We ran SevenNet-0 (machine-learned potential) on a two-dimensional (2D) nanosheet of SnSTe (under an in-plane biaxial strain of +0.5%) and found that its strain energy is -0.299 meV per atom and its mean in-plane stress (σxx + σyy)/2 (negative in compression) is 0.435 N/m.

We ran GGA-PBEsol on cuprite Cu2O ((001) biaxial strain, ε = -1.5%) and found that its strain energy is 0.840 meV per atom and its mean in-plane stress σ∥ (positive = tensile) is -0.646 GPa.

We ran SevenNet-0+D3(BJ) (machine-learned potential) on rutile HfO2 (space group P42/mnm) (+1% axial strain in the [110] direction) and found that its strain energy is 1.384 meV per atom and its uniaxial stress (tension positive) is 3.502 GPa.

When In4AlP5 (space group R3m) (-2% axial strain in the [0001] direction) is calculated with PET-OMat-S+D3(BJ) (machine-learned potential), the strain energy is 3.527 meV per atom and the uniaxial stress (tension positive) is -2.267 GPa.